Simulation summary

According to PBEsol, monoclinic Ga5In2N2Sb5 (#8) has a density of 6.654 g/cc, a mean nearest-neighbour distance of 2.418 angstrom, a cell parameter a of 18.70 angstrom, a lattice constant b of 3.035 angstrom, a cell parameter along the c axis of 11.13 angstrom and a cell angle beta (conventional cell) of 106.2 degrees.